## HfMoN2 (P-6m2)
LDA results
mass density: 12.15 g/cc
nearest-neighbor distance averaged over all atoms: 2.165 Å
a-axis length: 2.955 Å
c lattice constant: 5.467 Å
average distance from the Mo site to its 6 nearest neighbors: 2.143 Å

## MgGeSi2O6 (R3)
PBE results
mass density: 3.152 g/cc
nearest-neighbor distance averaged over all atoms: 1.824 Å
a-axis length: 4.759 Å
c lattice constant: 20.07 Å
average first-shell bond length around the Si site: 1.790 Å

## GaInN$_2$ (P4/mmm)
PBE results
mass density: 7.636 g/cc
nearest-neighbor distance averaged over all atoms: 2.257 Å
a-axis length: 3.200 Å
c lattice constant: 4.515 Å
average distance from the In site to its 6 nearest neighbors: 2.261 Å

## Ti$_6$IrAg (Pm$\bar{3}$)
PBEsol results
mass density: 7.775 g/cc
nearest-neighbor distance averaged over all atoms: 2.533 Å
a-axis length: 5.006 Å
average distance from the Ag site to its 12 nearest neighbors: 2.812 Å

## MgZnAl$_4$O$_8$ (F$\bar{4}$3m), +1.2% equibiaxial strain in (001)
PBE results
mass density: 3.921 g/cc
nearest-neighbor distance averaged over all atoms: 1.932 Å
minimum first-shell coordination distance d$_{min}$ of O: 1.923 Å
longest O bond length in the first coordination shell: 1.982 Å
ε$_⊥$ (normal to the (001) plane): -1.305 %

## Ga$_2$PSb (P$\bar{4}$m2)
PBE results
mass density: 4.818 g/cc
nearest-neighbor distance averaged over all atoms: 2.496 Å
a-axis length: 4.141 Å
c lattice constant: 5.872 Å
average distance from the Ga site to its 4 nearest neighbors: 2.541 Å

## TeMoO$_6$ (Cmcm)
PBE results
mass density: 4.788 g/cc
nearest-neighbor distance averaged over all atoms: 1.901 Å
a-axis length: 7.625 Å
unit-cell edge length b: 10.78 Å
c lattice constant: 5.393 Å
average distance from the Te site to its 5 nearest neighbors: 1.909 Å

## IrPtAl$_2$ (P4/mmm)
PBEsol results
mass density: 13.21 g/cc
nearest-neighbor distance averaged over all atoms: 2.620 Å
a-axis length: 3.106 Å
c lattice constant: 5.747 Å
average distance from the Ir site to its 8 nearest neighbors: 2.616 Å